At the PBEsol level, Cu2InAlS4 (P-3m1) (remark: without LO-TO splitting) shows a highest-frequency Γ mode without LO–TO splitting of 457 cm^-1.

According to PBE, MgMnO<sub>2</sub> (Cm, #8) (remark: not the ground state; without LO-TO splitting) has a highest-frequency Γ mode without LO–TO splitting of 533 cm^-1.